Q: What does r2SCAN+rVV10 give for WMoSe3S [P-6m2]?
A: The highest phonon frequency is 423 cm-1, the mean phonon frequency is 220 cm-1, the Debye temperature of the mean phonon frequency is 422 K, the widest phonon gap is 0 cm-1, the zero point energy is 40.9 meV/atom and the isochoric specific heat at 298 K is 0.245 J/(g K).